Formula	Symmetry	System	Functional	Density of states within about 0.2 eV of the Fermi level [states/eV per atom]
OsO2	P42/mnm	(001) surface, 8.0 Å film	PW91	0.464
MoWSi₄	-	(100) slab, about 8 Å thick ({001} on the underlying tetragonal axes), with Ge for the outermost Si	DFT (LDA)	0.596
Ti₂GeSi₃ (100) surface	C2, no. 5	8.4 Å film	DFT-PBEsol	0.505
indium	-	(111) slab, about 9 Å thick, with W for the outermost In	DFT-PBEsol	1.323